Calculated properties

one Sr atom on free-standing monolayer 1H-MoS2 with two neighbouring empty S columns by r2SCAN+rVV10 (remark: not checked against measurements; assumes that the spin changes freely; a lower state that displaces an atom of the sheet isn't counted) => trans-sheet penetration energy barrier measured from the deepest adsorption or binding site 4.73 eV
one V atom on a substrate-free 1H-MoTe2 single layer with an isolated Te vacancy in the upper atomic plane of Te by HSE06+rVV10 on r2SCAN+rVV10 geometries (remark: not checked against measurements; the top is a crossing of two electronic states; assumes that the spin changes freely; leaving the opening costs more) => trans-sheet penetration energy barrier measured from the deepest adsorption or binding site 2.07 eV
single Zr atom on freestanding 1T-PtSe2 monolayer with two Se vacancies at nearest sites on opposite faces by HSE06+rVV10 on r2SCAN+rVV10 geometries (remark: not checked against measurements; may not be converged; assumes that the spin changes freely; leaving the opening costs more; at its deepest site the atom has taken the place of one Pt, which it pushed off; a lower state that displaces an atom of the sheet isn't counted) => trans-sheet penetration energy barrier measured from the deepest adsorption or binding site 1.13 eV
single Ca atom on freestanding monolayer 1H-MoSe2 with a V_Mo defect by r2SCAN+rVV10 (remark: not checked against measurements; leaving the opening costs more) => trans-sheet penetration energy barrier measured from the deepest adsorption or binding site 2.21 eV